{"formula": "InSb (F-43m) with Cd replacing 6.25% of the In atoms (9.0×10²⁰ cm⁻³)", "case": "neutral dopant repeated periodically, cell clamped at the dopant-free r2SCAN+rVV10 lattice, SO coupling ignored", "xc": "TASK on r²SCAN geometries", "remark": "the same calculation in HSE06 missed its lab check", "theoretical doping-induced band gap change between the host-like band edges [eV]": 0.031}
{"formula": "Al-doped GaN (P63mc, 2.78% of Ga sites substituted, 1.2×10²¹ cm⁻³)", "case": "non-SOC calculation, ordered array of neutral impurities, host at its undoped r2SCAN lattice constants", "xc": "DFT (r2SCAN)", "remark": "the same calculation in HSE06 missed its lab check", "theoretical doping-induced band gap change between the host-like band edges [eV]": 0.046}
{"formula": "ZnTe (F-43m) with Li replacing 1.56% of the Zn atoms (2.8×10²⁰ cm⁻³)", "case": "neutral dopant repeated periodically, cell clamped at the dopant-free r2SCAN+rVV10 lattice, SO coupling ignored", "xc": "DFT (r2SCAN)", "remark": "the same calculation in HSE06 missed its lab check", "theoretical doping-induced band gap change between the host-like band edges [eV]": 0.005}
{"formula": "diamond (space group Fd-3m) doped with 1.56 at.% substitutional silicon on carbon sites (2.8×10²¹ atoms/cm³)", "case": "non-SOC calculation, ordered array of neutral impurities, host at its undoped r2SCAN lattice constants", "xc": "DFT (r2SCAN)", "remark": "the same calculation in HSE06 missed its lab check; other states lie between the host-like edges", "theoretical doping-induced band gap change between the host-like band edges [eV]": -0.167}
{"formula": "GaAs (F-43m) with Hf replacing 1.56% of the Ga atoms (3.4×10²⁰ cm⁻³)", "case": "non-SOC calculation, ordered array of neutral impurities, host at its undoped r2SCAN lattice constants", "xc": "LAK on r²SCAN geometries", "remark": "the same calculation in HSE06 missed its lab check", "theoretical doping-induced band gap change between the host-like band edges [eV]": 0.066}